First-principles data

formula & symmetry & method & magnetic moment [μB/atom] \\
\hline
YTi₇N₈ & No. 225 & r2SCAN & 0.00 \\